AlN₂OTa(010) slab (space group Cc), d_slab = 9.2 Å by vdW-DF-cx => valence band maximum below the vacuum level 4.97 eV
TiWO5 (space group Pmn21), (100) surface, 7.6 Å film by MACE-MPA-0 (machine-learned potential) => specific surface energy 0.49 J m⁻²